Calculated properties

crystal; symmetry; method; cohesion energy [eV atom⁻¹]; observed
Zn2MoO4(SeO3); P21; r²SCAN+rVV10; 4.56; -
face-centered tetragonal In; -; DFT (r2SCAN); 2.40; cohesive energy 2.49 eV per atom (sublimation energy)